SnZn2SiAs4 (I-42m, no. 121) | r²SCAN + spin-orbit coupling (remark: The undoped crystal's own electrons and holes change the coefficient by 10 μV/K or more up to 10¹⁹ per cm³ at 600 K and up to 10¹⁹ at 900 K, and the second set's often at heavier doping and lower temperature too. Those values, of which some even have their sign reversed, hang on the gap, and on giving electrons and holes the same relaxation time. r2SCAN usually makes a gap too narrow. HSE06 gives these bands a gap of 0.69 eV) | intrinsic conductivity per unit relaxation time (σ/τ) at T = 300 K: 0.0033 ×10¹⁸ per Ω m s | intrinsic conductivity per unit relaxation time (σ/τ) at T = 600 K: 0.21 ×10¹⁸ per Ω m s | intrinsic conductivity per unit relaxation time (σ/τ) at T = 900 K: 1.1 ×10¹⁸ per Ω m s
clinobarylite (Be2BaSi2O7), temperature: 300 K | r2SCAN meta-GGA | phonon frequency below which 50% of the heat is carried for a grain size of 100 nm: 154 cm^-1 | phonon frequency below which 90% of the heat is carried for a grain size of 100 nm: 499 cm^-1
SnSbO4 (Cmmm, no. 65), temperature: 600 K | r2SCAN meta-GGA | constant-volume heat capacity: 3.03 MJ/(m³ K)
W3CrO12 (P1, no. 1), electrons in the conduction band | HSE06 + spin-orbit coupling | thermopower S with 1e+18 carriers/cm³ at 300 K: -723 μV K⁻¹ | thermopower S with 1e+19 carriers/cm³ at 300 K: -524 μV K⁻¹ | thermopower S with 1e+20 carriers/cm³ at 300 K: -328 μV K⁻¹ | thermopower S with 1e+21 carriers/cm³ at 300 K: -145 μV K⁻¹